DFT results

## Hf(OiPr)4 adsorbed on Ru(0001), with a quarter layer of O in hcp hollows (2×2), undissociated, 0.57 molecules/nm²
r2SCAN+rVV10 results
shortest bond from adsorbate Hf to surface Ru: 2.78 Å
shortest bond from adsorbate Hf to surface O: 2.23 Å
shortest bond from adsorbate O to surface Ru: 2.16 Å
shortest bond from adsorbate H to surface Ru: 2.05 Å
largest change in Hf-O bond length on adsorption: 0.257 Å
largest change in C-O bond length on adsorption: 0.045 Å